Calculated properties

Crystal & Case & Method & Remark & Result \\
\hline
hydroxylated monoclinic ZrO2(-111), with 4.5 bridging OH per nm² & surface Zr atom (bonded to 6 O and H; 1.3 Å below the adsorbate-free surface's top heavy atom) beside reacted B2H6 (rearranged), coverage 0.75 per nm² & HSE06 ΔSCF on r2SCAN+rVV10 geometries & its lab check passed, but had no case like this; other products may be lower; less sure for a transition metal in a compound & Zr 3d5/2 chemical shift referenced to the substrate's own Zr 3d5/2 line 0.44 eV \\
dried amorphous SiO2, with strained, exposed Si and 1.4 free OH per nm² & Zr atom (in C9H24N3Zr; bonded to 3 N, and to 3 O of the surface) of reacted Zr(NEtMe)4 (split into C9H24N3Zr (on O and Si) and C3H8N (on Si)), coverage 0.69 per nm² & PBEsol ΔSCF on r2SCAN+rVV10 geometries & not checked against measurements; one small patch, and a learned potential made the glass; the surface is metastable, as it has a lower form; other products may be lower; less sure for a transition metal in a compound & core-level Zr 3d5/2 binding-energy shift (relative to Zr bonded to 4 N in gaseous Zr(NEtMe)4) 0.97 eV \\
H-covered Si(100)-p(2×1) with all dimers doubly occupied (one H per dimer Si) & Zr atom (bonded to 4 Cl and H) of intact adsorbed ZrCl4, adsorption density 0.85 nm⁻² & r2SCAN ΔSCF on r2SCAN+rVV10 geometries & not checked against measurements; less sure, as electrons probably drifted into a level that the hole pulls down; less sure for a transition metal in a compound & shift in Zr 3d5/2 core ionisation energy relative to zirconium attached to 4 Cl in ZrCl4 gas -1.85 eV; screening contribution to the Zr 3d5/2 binding energy shift with respect to Zr bound to 4 Cl atoms in gaseous ZrCl4 -1.53 eV \\